Sr3GaGe3 (C2/m) by r²SCAN => formation enthalpy -0.63 eV/atom